DFT-r2SCAN predicts that the 121Sb Mössbauer spectrum of Ir3 Ni1 Sb4 Sr2 (P-4m2) has an average isomer shift relative to InSb of 1.95 mm/s. DFT-r2SCAN gives the 121Sb Mössbauer spectrum of Mg1 Rh6 Sb4 (P-6m2) an average isomer shift relative to InSb of 2.09 mm/s. DFT-r2SCAN predicts that the 121Sb Mössbauer spectrum of Ag1 Rh3 Sb4 Sr2 (P-4m2) has an average isomer shift relative to InSb of 1.34 mm/s. r2SCAN+rVV10 predicts that the 121Sb Mössbauer spectrum of Sr2Y4Sb3N2 (I4/mmm) has an average isomer shift relative to InSb of 1.79 mm/s.